orthorhombic antiperovskite Ca3SiO [Pnma, #62] | HSE06 with spin-orbit coupling | difference between the direct and fundamental band gaps (HSE06+SOC): 0.00 eV | decrease in the HSE06 bandgap on including SOC: 0.01 eV
Ta4CoBe [I422] | r2SCAN meta-GGA | bulk modulus: 216 GPa